Computed values

Q: What does r2SCAN with HSE06 band edges give for the germanium self-interstitial (Geᵢ) in cubic inverse perovskite Ca₃GeO (remark: further charges may be stable)?
A: The (-/2-) charge transition level above the VBM is 0.10 eV and the (-/2-) charge transition level below the CBM is 0.39 eV.

Q: What does r2SCAN with HSE06 band edges give for carbon replacing nitrogen (CN) in Ca₃AlN₃ [P2₁/c] (on the 4e position, fractional coordinates 0.26, 0.62, 0.53)?
A: The (+/0) charge transition level above the VBM is 0.92 eV, the donor ionization energy (+/0) is 2.72 eV, the acceptor ionization energy (0/-) is 1.71 eV and the (0/-) charge transition level below the CBM is 1.93 eV.

Task: estimate the DD-RSH-CAM result for F on O's site in rock-salt BaO [Fm-3m].
Answer: (+/0) charge transition level above the VBM 4.58 eV and donor ionization energy (+/0) 0.00 eV

Task: estimate the r2SCAN with HSE06 band edges result for lithium replacing calcium (LiCa) in Ca₄(CN₂)N₂ [Pnma] (Wyck. 4c, x/a = 0.11, y/b = 0.25, z/c = 0.17).
Answer: (3+/0) charge transition level above the VBM 0.51 eV, (3+/0) charge transition level below the CBM 2.28 eV, acceptor ionization energy (0/-) 0.82 eV and (0/-) charge transition level below the CBM 1.96 eV